Simulation summary

According to r2SCAN+rVV10, the reaction [C2H3O2]* + Ru(C6H6)(chd) → [C2H3O2]Ru(C6H6)* + chd (Ru(C6H6)(chd) = (benzene)(1,3-cyclohexadiene)ruthenium) at a full inhibitor layer of acetic acid (bound by AcOH + NH2* → C2H3O2* + NH3; 4.3 per nm²) on amorphous Si₃N₄ film surface with NH₂ and NH site densities of 4.3 and 4.3 nm⁻², respectively (1.16 nm² cell) (remark: not checked against measurements; from a constrained structure, not a true saddle; its edge-sharing tetrahedra may be unusually reactive; one patch of a glass that a learned potential made; the slab has a lower form; the true top may be higher) has a ΔETS (vs. separated reactants) of 2.67 eV and an activation barrier from the adsorbed state of 3.48 eV.
According to rev-vdW-DF2//r2SCAN+rVV10, the reaction MoCl5 → MoCl4* + Cl* at a full inhibitor layer of acetylacetone (enol) (bound by Hacac → C5H7O2* + ½ H2; 2.5 per nm²), less one molecule per cell, on bare Ru(0001) surface (1.57 nm² cell) (remark: not checked against measurements; its electronic state is in doubt) has a ΔETS (vs. separated reactants) of -4.10 eV and a change in transition-state energy on inhibition, inhibited minus uninhibited, most favourable site on each surface of 0.98 eV.
According to rev-vdW-DF2//r2SCAN+rVV10, the reaction Ru(tmm)(CO)3 → Ru(tmm)(CO)2* + CO (Ru(tmm)(CO)3 = tricarbonyl(trimethylenemethane)ruthenium) at a full inhibitor layer of butanoic acid (bound by nPrCOOH + OH* → C4H7O2* + H2O; 3.4 per nm²) on amorphous SiO2 with 4.1 OH per nm² (1.45 nm² cell) (remark: not checked against measurements; an unconfirmed saddle; one patch of a glass that a learned potential made; the slab has a lower form) has a ΔETS (vs. separated reactants) of 1.47 eV, an activation barrier from the adsorbed state of 2.11 eV and a change in transition-state energy on inhibition, inhibited minus uninhibited, most favourable site on each surface of 0.38 eV.
At the rev-vdW-DF2//r2SCAN+rVV10 level, the reaction Ru(tmm)(CO)3 → Ru(tmm)(CO)2* + CO* (Ru(tmm)(CO)3 = tricarbonyl(trimethylenemethane)ruthenium) at a full inhibitor layer of pyridine (bound by pyridine → C5H4N* + ½ H2; 4.7 per nm²) on bare Cu(111) surface (1.48 nm² cell) (remark: not checked against measurements; a higher saddle may lie on the way; a surface atom is drawn up, over an unknown barrier; an unconfirmed saddle) shows a ΔETS (vs. separated reactants) of 2.32 eV, an activation barrier from the adsorbed state of 2.74 eV and a change in transition-state energy on inhibition, inhibited minus uninhibited, most favourable site on each surface of 2.39 eV.
At the r2SCAN+rVV10 level, the reaction O-H* + HfCp2Me2 → O-Hf(C5H5)2Me* + CH4 (HfCp2Me2 = bis(cyclopentadienyl)dimethylhafnium) at a full inhibitor layer of (dimethylamino)trimethylsilane (bound by SiMe3(NMe2) + H* → SiC3H9* + C2H7N; 2.5 per nm²), less one molecule per cell, on amorphous HfO₂ with 6.7 OH/nm² (1.19 nm² cell) (remark: not checked against measurements; one patch of a glass that a learned potential made) shows a ΔETS (vs. separated reactants) of 0.18 eV, an activation barrier from the adsorbed state of 1.23 eV, a change in transition-state energy on inhibition, inhibited minus uninhibited, most favourable site on each surface of 0.61 eV, a ΔE, separated reactants → adsorbed products of -1.74 eV and a net reaction energy with reactants and products at infinite separation of -2.00 eV.
At the rev-vdW-DF2//r2SCAN+rVV10 level, the reaction HfI4 → HfI3* + I* at a full inhibitor layer of butylphosphonic acid (bound by BuPO3H2 → PC4H10O3* + ½ H2; 5.4 per nm²) on bare W(110) surface (1.48 nm² cell) (remark: not checked against measurements; from a constrained structure, not a true saddle) shows a ΔETS (vs. separated reactants) of 7.77 eV, an activation barrier from the adsorbed state of 8.34 eV and a change in transition-state energy on inhibition, inhibited minus uninhibited, most favourable site on each surface of 12.47 eV.
At the rev-vdW-DF2//r2SCAN+rVV10 level, the reaction [C4H9S]* + MoO2Br2 → Br* + [C4H9S]MoO2Br* at a full inhibitor layer of butanethiol (bound by BuSH → C4H9S* + ½ H2; 5.6 per nm²), less one molecule per cell, on bare TiN(100) surface (1.78 nm² cell) (remark: not checked against measurements; a higher saddle may lie on the way; from a constrained structure, not a true saddle; the reference layer relaxed to a lower form; the top may be a constrained point on the way into the layer) shows a ΔETS (vs. separated reactants) of 0.26 eV.
At the PBE0-D3(BJ) on r2SCAN+rVV10 geometries level, the reaction Si-C + HF → Si-F + H-C of one molecule with one Si-C bond in hydrogenated amorphous silicon carbonitride (a-SiCN:H, 21 at.% H, Si₄₆N₃₂C₂₆H₂₈ cell) (at one 1.96 Å bond picked for a low transition state, with the attacked Si bonded to 1 N and 3 C, and the leaving C to 4 Si at angles of 85°, 110° and 132° to the bond) (remark: barely checked against measurements; the glass is a bond-switching model; this glass's gap and easiest reactions may be those of defects; probably about 0.2 eV too low, to judge by coupled cluster on molecules) shows an energy of the transition state with respect to the separated reactants (free molecule and glass) of 0.34 eV and a barrier height from the molecule's lowest-energy configuration adjacent to the bond of 0.99 eV.
At the HSE06-D3(BJ)//r2SCAN+rVV10 level, the reaction MoCl5 → MoCl4* + Cl* at a full inhibitor layer of methanethiol (bound by MeSH + OH* → CH3S* + H2O; 4.5 per nm²) on amorphous Al₂O₃ with 7.2 OH/nm² (1.11 nm² cell) (remark: not checked against measurements; from a constrained structure, not a true saddle; one patch of a glass that a learned potential made; the slab has a lower form) shows a ΔETS (vs. separated reactants) of -0.02 eV, an activation barrier from the adsorbed state of 1.65 eV and a change in transition-state energy on inhibition, inhibited minus uninhibited, most favourable site on each surface of 1.94 eV.
At the rev-vdW-DF2//r2SCAN+rVV10 level, the reaction MoOCl4 → MoOCl3* + Cl* at a full inhibitor layer of aniline (bound by aniline → C6H6N* + ½ H2; 2.6 per nm²), less one molecule per cell, on bare Mo(110) surface (1.54 nm² cell) (remark: not checked against measurements) shows a ΔETS (vs. separated reactants) of -5.33 eV and an activation barrier from the adsorbed state of 0.22 eV.
According to optB88-vdW//r2SCAN+rVV10, the reaction Ru(tmm)(CO)3 → Ru(tmm)(CO)2* + CO (Ru(tmm)(CO)3 = tricarbonyl(trimethylenemethane)ruthenium) at a full inhibitor layer of acetylacetone (enol) (bound by Hacac + OH* → C5H7O2* + H2O; 3.0 per nm²) on hydroxylated monoclinic ZrO₂(-111) facet bearing 4.5 bridging OH groups per square nanometer (1.33 nm² cell) (remark: not checked against measurements; from a constrained structure, not a true saddle) has a ΔETS (vs. separated reactants) of 3.37 eV, an activation barrier from the adsorbed state of 3.99 eV and a change in transition-state energy on inhibition, inhibited minus uninhibited, most favourable site on each surface of 2.73 eV.